Crystal, Space group, Case, Method, Result
hexagonal CaPt₄Al₆, P6̄m2, "neutral Al-on-Ca antisite defect, 66-atom cell", PBEsol, DOS within ~0.4 eV of EF 0.379 states/eV per atom
tetragonal Mn₂Co₃Ni₃, P4mm, -, TASK, DOS within ~0.4 eV of EF 0.813 states/eV per atom; spin polarization near the Fermi level -65.91 %; largest atomic spin magnetic moment 3.656 μ_B
Ti6Ga2C, P4/mmm, "neutral Ti vacancy (12-fold site), 36-atom cell", HSE06, DOS within ~0.4 eV of EF 0.628 states/eV per atom
trigonal InAl₅Sb₆, P3m1, "substitutional Ge on the In site, 1 in 4", r2SCAN, energy of substitution 1.25 eV